First-principles data

According to DD-PBE0, Cd2Zn3S2Se3 in No. 44 has a computed electronic band gap of 2.0 eV.
At the HISS level, LaSc2Ga3 in No. 123 (+0.8% biaxial strain in the (001) plane) shows a computed electronic band gap of 0.0 eV.
At the PBEsol+D3(BJ)+SOC level, Al3AsSb2 in No. 156 (at 2 GPa) shows a computed electronic band gap of 0.2 eV.
According to HSE06, Zr3RhZn3Ge2 in P-62m has a computed electronic band gap of 0.0 eV.
At the HSE06 level, BaSrTiNbO6 in F-43m shows a computed electronic band gap of 0.0 eV.
At the HSE06 level, NbCo5 in No. 216 (at 6 GPa) shows a computed electronic band gap of 0.0 eV.
At the revPBE0 level, Ba3PbZr2O9 in No. 164 shows a computed electronic band gap of 5.3 eV.
At the WC level, Ca2SnS3 in No. 164 shows a computed electronic band gap of 1.6 eV.
According to HSE06, LaLuSeS in No. 8 has a computed electronic band gap of 0.0 eV.
At the HSE06 level, Sc2SSe2 in C2/m shows a computed electronic band gap of 1.5 eV.
According to HSE06, B19 TiPd in No. 51 (+3.38% shear strain between [001] and [100]) has a computed electronic band gap of 0.0 eV.
According to evGW@r2SCAN, CsRbGe2F6 in No. 6 has a computed electronic band gap of 7.3 eV.